KAuTe₂ in P4/mbm, #127 by DFT (PBEsol) (remark: without LO-TO splitting) => highest optical phonon frequency at Γ 183 cm⁻¹
ScNbRuFe in F4̄3m, #216 by DFT (PBEsol) => wavenumber of the lowest-lying optical phonon at the Brillouin zone centre (negative if imaginary) 202.3 cm⁻¹
Mg2SnGeN4 in Pmn21, -1.5% uniaxial strain along [100] by SCAN+rVV10 => strain energy 2.257 meV per atom, stress along the uniaxial loading direction (positive for tension) -3.692 GPa
MgAl2SnO6 in R3, +1.5% biaxial strain in the (0001) plane by r2SCAN meta-GGA => length of lattice vector a 5.086 Å, c-axis length 13.28 Å, volumetric mass density 4.905 g/cm^3, average nearest-neighbor distance 1.918 Å, shortest Mg–neighbor distance in the first coordination shell 2.059 Å, maximum first-shell Mg–neighbour separation r_max 2.162 Å